First-principles data

Formula; Symmetry; Case; Theory; Result; measured
Ni4AgCuSn2; P4/mmm; -3% biaxial strain in the (100) plane; PBE; "ρ 9.748 g/cm³; average nearest-neighbor distance 2.539 Å; shortest Ni nearest-neighbour distance 2.512 Å; (100) out-of-plane strain 2.836 %"; -
rhombohedral ordered Rb0.5Li0.5BiO3; No. 146; -; PBEsol; "ρ 7.079 g/cm³; average nearest-neighbor distance 2.161 Å; unit-cell parameter a 5.803 Å; unit cell dimension c 14.63 Å; mean distance between the rubidium site and the 3 closest atoms 2.651 Å"; -
cubic nickel monosilicide; No. 216; -; PBE; "ρ 4.223 g/cm³; average nearest-neighbor distance 2.229 Å; unit-cell parameter a 5.149 Å; shortest Ni–X distance (X any atom) 2.229 Å"; NiSi (orthorhombic, Pnma): density = 5.97 g/cm³ (calculated from X-ray lattice constants)
rhombohedral iron palladium; No. 166; -; PBE; "ρ 9.677 g/cm³; average nearest-neighbor distance 2.681 Å; unit-cell parameter a 2.720 Å; unit cell dimension c 13.04 Å; mean distance between the iron site and the 12 closest atoms 2.700 Å"; -
trigonal ordered Hg0.25Cd0.75S0.75Se0.25; No. 156; -; PBEsol; "ρ 5.730 g/cm³; average nearest-neighbor distance 2.546 Å; unit-cell parameter a 4.183 Å; unit cell dimension c 13.64 Å; mean distance between the cadmium site and the 4 closest atoms 2.563 Å"; -
tetragonal Mn2AuIn; No. 123; -; PBEsol; "ρ 10.80 g/cm³; average nearest-neighbor distance 2.727 Å; unit-cell parameter a 3.339 Å; unit cell dimension c 5.812 Å; mean distance between the indium site and the 10 closest atoms 2.848 Å"; -
TaNb3Te8; P3m1; -; PBE+D3(BJ); "ρ 8.221 g/cm³; average nearest-neighbor distance 2.778 Å; unit-cell parameter a 3.624 Å; unit cell dimension c 26.29 Å; mean distance between the tellurium site and the 3 closest atoms 2.779 Å"; -
tetragonal RhPtAl2; No. 123; -; PBEsol; "ρ 10.63 g/cm³; average nearest-neighbor distance 2.607 Å; unit-cell parameter a 3.091 Å; unit cell dimension c 5.752 Å; mean distance between the platinum site and the 8 closest atoms 2.636 Å"; -